Computed values

Compound, Symmetry, Theory, Density [g/cm³], Cohesive energy [eV/atom], States at Fermi level [per eV per atom]
MgHf₂N₃, "Immm, orthorhombic", DFT (r2SCAN), 10.44, 6.56, 0.177